First-principles data

RPBE//rev-vdW-DF2 predicts that the reaction Ru(dmpd)2(g) + 7/9 O3(g) → Ru(s) + 11/6 Hdmpd(g) + 7/6 CO2(g) (Hdmpd: 2,4-dimethyl-1,3-pentadiene, dmpd: 2,4-dimethylpentadienyl) (remark: this method missed its lab check, putting depositions too far uphill) has a ZPE-uncorrected reaction energy (electronic energies only) of -7.25 eV, a reaction free energy at 200 °C with each gas at 1 bar of -8.49 eV, a reaction free energy at 300 °C with each gas at 1 bar of -8.76 eV and a reaction free energy at 400 °C with each gas at 1 bar of -9.02 eV.
optB88-vdW//rev-vdW-DF2 gives the reaction Ru(acac)2(CO)2(g) + Al(CH3CH(CH2)CH3)3(g) → RuAl(s) + 9/2 CH3C(CH2)CH3(g) + 6 CO(g) + 5/2 H2(g) (acac: acetylacetonate) (remark: this method missed its lab check, putting depositions too far uphill) a ZPE-uncorrected reaction energy (electronic energies only) of 7.84 eV, a reaction free energy at 200 °C with each gas at 1 bar of -1.26 eV, a reaction free energy at 300 °C with each gas at 1 bar of -2.92 eV and a reaction free energy at 400 °C with each gas at 1 bar of -4.56 eV.